Computed values

## rock-salt germanium carbide
LAK results
remark: doubtful: it includes the strain energy of another functional's geometry
relative energy vs. the Cm polymorph: 478.9 meV atom⁻¹

## rhombohedral CuZr intermetallic (space group R-3m, no. 166)
PET-MAD-S 1.6 (machine-learned potential) results
remark: doubtful: it relaxed to a cell whose proportions differ from the given one's by over 8%
relative energy vs. the Cm polymorph: 330.9 meV atom⁻¹

## hexagonal silicon carbide (space group P-6m2, no. 187)
r2SCAN+D3(BJ) results
remark: doubtful: it includes the strain energy of another functional's geometry
relative energy vs. the Cm polymorph: 1141 meV atom⁻¹

## CuAu-ordered Ga0.5Al0.5N
DFT-PBEsol results
relative energy vs. the Cm polymorph: 9.59 meV atom⁻¹

## wurtzite Si0.5Ge0.5 (space group P6_3mc, no. 186)
DFT-PBE results
relative energy vs. the Cm polymorph: 22.09 meV atom⁻¹

## rhombohedral ordered Mg0.5Zn0.5O (space group R-3m, no. 166)
rigid-ion Morse (force field) results
relative energy vs. the Cm polymorph: -95.09 meV atom⁻¹

## hexagonal ordered Si0.5Sn0.5 (space group P6_3mc, no. 186)
PET-MAD-S 1.6 (machine-learned potential) results
relative energy vs. the Cm polymorph: 32.23 meV atom⁻¹